First-principles data

transition-state theory on RPBE//r2SCAN+rVV10 gives the ligand transfer O* + MoF6 → O-MoF5* + F*, which hands F to a top Ti atom (originally bonded to 5 O) on bare anatase TiO2(101) (1.55 nm² cell) (remark: not checked against measurements; a barrierless path may exist; a lower path may exist) a base-10 logarithm of the forward rate per unoccupied site in s⁻¹, from the gas at 1 Torr, 150 °C of -7.3, a base-10 logarithm of the forward rate per unoccupied site in s⁻¹, from the gas at 1 Torr, 250 °C of -5.6 and a base-10 logarithm of the forward rate per unoccupied site in s⁻¹, from the gas at 1 Torr, 350 °C of -4.5.
rev-vdW-DF2 predicts that lattice diffusion of H in Mo (remark: the same calculation in r2SCAN missed its lab check) has a relative stability of substitutional H (energy above the lowest-energy H state there) of 1.85 eV and an E(H_i) − E(most stable H state there) of 0.00 eV.
r²SCAN gives an O atom (bonded to 2 In, 1 Ga and 1 Zn; 3.56 Å from the defect) at an O vacancy (charge 0; the missing O was bonded to 3 Ga; nearest metals Ga at 1.5 Å, Ga at 1.7 Å, Ga at 2.5 Å, Ga at 3.3 Å and Ga at 3.5 Å) in In-Ga-Zn oxide (amorphous, 1:4:1 metal atomic ratio) (remark: such values missed their lab check; a learned potential made the glass; the sign means little, as η is near 1) a C_Q (e²qQ/h) of ¹⁷O of -2.36 MHz and an asymmetry parameter of the nuclear quadrupole interaction of 0.91.
r2SCAN+rVV10//rev-vdW-DF2 gives the reaction Rh(EtCp)(chd)* → Rh(EtCp)* + chd* on Rh(211) precovered with 7.9 O per nm² (1.78 nm² cell, chd: 1,3-cyclohexadiene) (remark: the same calculation in rev-vdW-DF2 missed its lab check on clean surfaces' barriers; the layer rearranges into a higher form than its reference, and a lower one may exist; the slab's lower magnetic state isn't used; it binds differently on the clean surface) a ΔE$_{TS}$ relative to the clean surface (gas-phase reference for both) of 2.33 eV.
r2SCAN ΔSCF on r2SCAN+rVV10 geometries gives a C atom (bonded to 2 F and C) of intact adsorbed hexafluorobutadiene on clean monoclinic HfO$_2$(001) surface (surface coverage 0.95 nm⁻²) (remark: not checked against measurements; the surface is metastable, as it has a lower form; at best metastable, as a reacted form is lower; a bond of the surface opens) a C 1s core-level shift (CLS) from the line of C with bonds to 2 F and to C in gas-phase C$_4$F$_6$ of -0.68 eV, an initial-state contribution to the C 1s core-level shift relative to C bonded to 2 F and C in gas-phase C$_4$F$_6$ of 0.42 eV and a final-state contribution to the C 1s core-level shift relative to C bonded to 2 F and C in gas-phase C$_4$F$_6$ of -1.10 eV.
HSE06 on r2SCAN geometries gives an O atom (bonded to 3 In; 3.24 Å from the defect) at an O vacancy (charge 0; the missing O was bonded to 4 In; nearest metals In at 1.4 Å, In at 2.0 Å, In at 2.4 Å, In at 2.5 Å and Zn at 3.3 Å) in amorphous In-Zn-O with In:Zn = 1:1 (remark: such values missed their lab check; a learned potential made the glass) a C_Q (e²qQ/h) of ¹⁷O of 4.29 MHz.
r²SCAN gives an O atom (bonded to 2 In and 2 Zn; 3.59 Å from the defect) at an O vacancy with one H 3.0 Å away (charge -1; as H on metal; the missing O was bonded to 1 In, 1 Ga and 1 Zn; the metals nearest to the vacant site are Zn at 1.6 Å, In at 2.0 Å, Ga at 2.5 Å, Zn at 3.1 Å and Zn at 3.5 Å) in amorphous InGaZnO4 (cooled at 270 K/ps) (remark: such values missed their lab check; a learned potential made the glass; it may ionize in a larger cell; metals trap two of the electrons, and in HSE06 such forms are almost never as stable as charge +1; includes a lasting rearrangement of the glass) a C_Q (e²qQ/h) of ¹⁷O of 1.42 MHz and an asymmetry parameter of the nuclear quadrupole interaction of 0.55.
r2SCAN+rVV10 predicts that a single Mg adatom at an A step (with a square microfacet) of Au(111) (remark: the adatom is metastable, as it's lower once it enters or rearranges the surface) has a nearest-neighbor Au distance at the step foot of 2.65 Å, a net Bader charge at the bottom of the step of 1.53 e and a magnitude of the Hirshfeld-partitioned spin moment at the step foot of 0.00 μ_B.
HSE06 on r2SCAN geometries gives a Ga atom (bonded to 4 O at 1.82 to 2.00 Å) in In-Ga-Zn oxide (amorphous, 1:3:2 metal atomic ratio) (melt-quench model no. 6, without defects) (remark: such values missed their lab check; a learned potential made the glass) a nuclear quadrupole coupling constant C_Q of ⁷¹Ga of 27.2 MHz.
HSE06-D3(BJ)//r2SCAN+rVV10 gives the etch step (*N)2(*NH)Si(NH2) + HCl(g) → (*N)2SiCl(NH2)···*NH2 (HCl adding across the Si-N back bond (to *NH)) on a-Si$_3$N$_4$ surface model with 4.3 NH$_2$ sites and 4.3 NH sites per nm² (Si with initial-state bonds to N at 1.71, 1.71, 1.81 and 1.85 Å, in a 1.16 nm² cell) (remark: not checked against measurements; its edge-sharing tetrahedra may be unusually reactive; one patch of a glass that a learned potential made; one site of one small amorphous model; other bonds change too; the surface is metastable, as it has a lower form) an E(product) − E(separated reactants) of -2.31 eV.
rev-vdW-DF2 predicts that Al(CH$_3$)$_2$Cl* → Al(CH$_3$)Cl* + CH$_3$* on Al-terminated θ-CuAl$_2$(001) with 8.2 preadsorbed Cl atoms per nm² (lateral cell area: 1.46 nm²) (remark: this method missed its lab check on clean surfaces' barriers; the surface itself rearranges; the layer rearranges into a higher form than its reference, and a lower one may exist; only an estimate, as no saddle converged; it binds differently on the clean surface) has a ΔE$_{TS}$ relative to the clean surface (gas-phase reference for both) of 2.42 eV.
r²SCAN gives Cu-for-Ru substitution at the coincidence-site-lattice interface of RuAl(110) with O-terminated α-quartz SiO$_2$(0001) (one impurity atom per 1.26 nm², near-coincidence match of 10:6 surface cells, in-plane rotation 0°, misfit accommodated by straining SiO$_2$ 1.1% and -1%) (remark: not checked against measurements; an idealized interface, with no sites tried inside the SiO2; the partner has distorted; may not be fully relaxed; the host has moments that may be an artifact; the interface was relaxed in a higher electronic state) a segregation energy at the most stable site, relative to a substitutional site in bulk RuAl (negative = favorable segregation) of -1.05 eV.
r2SCAN on HSE06 geometries predicts that the Au$_{\mathrm{i}}$ defect in 4H-carborundum (space group P6$_3$mc) (4H polytype, charge 0, spin 1/2, about C1 symmetry, nucleus: C with 4 Si at 1.88 to 1.91 Å, 2.78 Å from the atom with the most spin) (remark: this charge is never the stable one) has a N↑ − N↓ in the atom's Voronoi cell of 0.036 electrons.
HSE06 on r2SCAN+rVV10 geometries gives antipolar orthorhombic (Pbca) HfO2 with Y on 3.12% of the cation sites and H on 1.56% of the anion sites (stress-free, one quasi-random Hf31YO63H cell) (remark: not checked against measurements) a computed E$_g$ (counting any defect levels) of 5.93 eV.
r2SCAN-D4//ωB97X-D3(BJ) gives the gas-phase dissociation RhCp(NCMe) → RhCp + MeCN (NCMe: acetonitrile) (remark: not checked against measurements) a BDE(0 K) of 1.92 eV.
r²SCAN gives an In atom (bonded to 6 O at 2.10 to 2.49 Å) in amorphous In-Zn-O with In:Zn = 5:1 (melt-quench model no. 3, without defects) (remark: such values missed their lab check, which had only other elements; a learned potential made the glass) a ¹¹⁵In nuclear quadrupole coupling constant (C_Q) of 322 MHz and an asymmetry parameter of the nuclear quadrupole interaction of 0.49.
PW6B95-D3(BJ)//ωB97X-D3(BJ) gives the gas-phase ligand exchange Ti(CH3)Cl3 + SiH2I2 → TiCl3I + SiH2ICH3 (remark: not checked against measurements) a 298 K reaction enthalpy of -76.0 kJ mol⁻¹.
PBEsol at r2SCAN's lattice gives the H$_{\mathrm{i}}$-O$_{\mathrm{i}}$ complex in bixbyite yttrium(III) oxide (charge +1, C1 symmetry, local vibrational mode: the highest of 4, mainly a stretch of O-H) (remark: the structure may be metastable in r2SCAN; rough, as the stretch pulls hard on its neighbours) a mode frequency (harmonic) of 3060 cm^-1.
B3LYP-D4/C-PCM predicts that the reaction in water in which H$_2$O$_2$ oxidizes the Si–H bond of SiH(SiH$_3$)$_2$–H (a molecular model of silicon) (no further explicit waters, etchant at 1 mol/L, one-step oxidation) (remark: this method missed its lab check) has an increase in Gibbs energy at 25 °C across the pair of points setting the barrier in ωB97M-V of 168.1 kJ mol⁻¹.
harmonic transition-state theory on optB88-vdW//rev-vdW-DF2 gives the reaction Ru(C2H5)Cp(CO)2* → Ru(cyclo[CCHCHCHCH])(C2H5)(CO)2* + H* on Ru(10-15) precovered with 8.9 CO per nm² (lateral cell area: 1.69 nm²) (remark: the same calculation in rev-vdW-DF2 missed its lab check on clean surfaces' barriers; the barrier may be far too high, as the path may not begin at the reactant's lowest pose; any barrier to entering the layer is left out; may be too fast, as any rise to the separated fragments isn't counted) a log10 of the reactive sticking coefficient at 300 °C, neglecting site blocking by the layer of -0.1.
r²SCAN predicts that the Bi$_{\mathrm{C}}$ defect in tungsten hemicarbide (space group P-31m) (most stable of the symmetry-inequivalent sites, chemical-potential limits from the pure elements or the onset of spontaneous vacancies, other compounds neglected) (remark: not checked against measurements) has a solution energy of Bi under W-rich conditions, relative to bulk Bi of 9.30 eV and a solution energy of Bi under C-rich conditions, relative to bulk Bi of 9.38 eV.
r²SCAN gives an O atom (bonded to 3 Ga; 3.06 Å from the defect) at an O vacancy (charge 0; the missing O was bonded to 3 Ga; nearest metals Ga at 1.6 Å, Ga at 1.8 Å, Ga at 2.1 Å, Ga at 3.1 Å and Ga at 3.3 Å) in a-Ga$_2$O$_3$ (remark: such values missed their lab check; a learned potential made the glass) a C_Q (e²qQ/h) of ¹⁷O of 4.84 MHz and an asymmetry parameter of the nuclear quadrupole interaction of 0.60.
r²SCAN predicts that Be on In's site at the perfect screw dislocation in InP (space group F-43m) (Burgers vector 1/2⟨110⟩, line along ⟨110⟩, core structure: glide set, reconstructed with a double period, one defect per 16.7 Å of line) (remark: this method missed its lab check in Si) has a dislocation binding energy for a Fermi level 0.25 eV above the valence band maximum, positive if attractive of 1.06 eV and a dislocation binding energy for a Fermi level 0.93 eV above the valence band maximum, positive if attractive of 0.24 eV.
PBE0-D3(BJ)//ωB97X-D3(BJ) gives the gas-phase conversion of GeH$_4$ to GeH$_3$SiHCl$_2$ via silylation by SiH$_2$Cl$_2$ with release of H$_2$ (remark: not checked against measurements) an enthalpy of activation at 298 K (singlet pathway, from separated reactants) of 236.2 kJ mol⁻¹.